Simulation summary

We ran HSE on ordered Ba0.5Ca0.5TiO3 in Pmm2 (+1.2% (100) biaxial strain) and found that its lattice constant a is 3.852 angstrom, its b is 5.638 angstrom, its cell length c is 5.699 angstrom, its mass per unit volume is 4.952 g/cc, its mean distance to the closest neighbouring atom is 2.003 angstrom and its shortest bond length from Ca to its first coordination sphere is 2.379 angstrom.

We ran r²SCAN on Rb3IrH6 in Fm-3m (pressurized to 3 GPa) and found that its lattice constant a is 8.427 angstrom, its mass per unit volume is 5.046 g/cc, its mean distance to the closest neighbouring atom is 2.023 angstrom and its Ir-site bond length averaged over the 6 nearest neighbours is 1.666 angstrom.

We ran r²SCAN on Ta2TiSi2C5 in P3m1 (pressurized to 5 GPa) and found that its lattice constant a is 3.213 angstrom, its cell length c is 13.55 angstrom, its mass per unit volume is 7.210 g/cc, its mean distance to the closest neighbouring atom is 1.963 angstrom, its shortest bond length from Ta to its first coordination sphere is 2.025 angstrom and its longest center-to-vertex distance in the Ta coordination polyhedron is 2.076 angstrom.

We ran r2SCAN+D3(BJ) on C2N2Te3 in Pnma (+1.2% (100) biaxial strain) and found that its lattice constant a is 10.12 angstrom, its b is 14.83 angstrom, its cell length c is 4.839 angstrom, its mass per unit volume is 3.978 g/cc, its mean distance to the closest neighbouring atom is 1.643 angstrom and its shortest bond length from Te to its first coordination sphere is 2.059 angstrom.

When CoPS in Pca21 is calculated with HSE, the lattice constant a is 5.375 angstrom, the b is 5.397 angstrom, the cell length c is 5.366 angstrom, the mass per unit volume is 5.206 g/cc, the mean distance to the closest neighbouring atom is 2.163 angstrom and the shortest interatomic distance involving Co is 2.230 angstrom. When CoPS (pyrite-type derivative) is measured, the density is 5.08 g/cm³ (298 K, tetragonal, X-ray density).

When C8H10N2 in P21/c (pressurized to 8 GPa) is calculated with r2SCAN+D3(BJ), the lattice constant a is 5.962 angstrom, the b is 6.075 angstrom, the cell length c is 8.004 angstrom, the mass per unit volume is 1.676 g/cc, the mean distance to the closest neighbouring atom is 1.099 angstrom and the shortest bond length from C to its first coordination sphere is 1.084 angstrom.

When Ba2ScTaO6 in P4/mmm (uniaxially strained by -1.5% along [001]) is calculated with GGA-PBEsol, the lattice constant a is 4.097 angstrom, the cell length c is 8.154 angstrom, the mass per unit volume is 7.237 g/cc, the mean distance to the closest neighbouring atom is 2.158 angstrom, the shortest bond length from O to its first coordination sphere is 1.934 angstrom and the longest center-to-vertex distance in the O coordination polyhedron is 2.143 angstrom.

When TiMo4 in I4/m is calculated with r²SCAN, the lattice constant a is 7.048 angstrom, the cell length c is 3.142 angstrom, the mass per unit volume is 9.183 g/cc and the mean distance to the closest neighbouring atom is 2.719 angstrom.

When VOBr3 in Aem2 is calculated with r2SCAN+D3(BJ), the lattice constant a is 8.357 angstrom, the b is 11.38 angstrom, the cell length c is 6.530 angstrom, the mass per unit volume is 3.281 g/cc and the mean distance to the closest neighbouring atom is 2.000 angstrom.

When NaGeBiTe3 in P3m1 (+2% uniaxial strain along [0001]) is calculated with HSE, the lattice constant a is 4.338 angstrom, the cell length c is 11.48 angstrom, the mass per unit volume is 6.097 g/cc, the mean distance to the closest neighbouring atom is 3.072 angstrom, the shortest bond length from Ge to its first coordination sphere is 2.898 angstrom and the longest center-to-vertex distance in the Ge coordination polyhedron is 3.209 angstrom.

When Co2Ir2NiAg in Amm2 (parallel spins) is calculated with GGA-PBEsol, the lattice constant a is 3.571 angstrom, the b is 3.767 angstrom, the cell length c is 11.30 angstrom, the mass per unit volume is 14.61 g/cc and the mean distance to the closest neighbouring atom is 2.553 angstrom.

When Ba2CaAu in Pmmn (-1.6% (100) biaxial strain) is calculated with r²SCAN, the lattice constant a is 4.316 angstrom, the b is 11.14 angstrom, the cell length c is 7.327 angstrom, the mass per unit volume is 4.824 g/cc, the mean distance to the closest neighbouring atom is 3.172 angstrom and the shortest bond length from Ca to its first coordination sphere is 2.953 angstrom.